1. NiV2F12 (P-1, triclinic), Va_{V}^{0} defect, 45 atoms per supercell: rVV10 maximum spin magnetic moment on a single atom 1.898 μB